Calculated properties

orthorhombic NbCa₂Na₃O₆ (Fddd) / DFT-PBEsol / formation energy: -2.53 eV per atom
monoclinic Na₇Be₈MnSiO₃₂As₇ (C2) / DFT-r2SCAN / formation energy: -2.15 eV per atom
orthorhombic RhHg₇Ag₁₆Si₈O₃₂ (Cmm2) / DFT-r2SCAN / formation energy: -1.22 eV per atom
tetragonal Ni₄YCaSi₄ (P4mm) / DFT-r2SCAN / formation energy: -0.75 eV per atom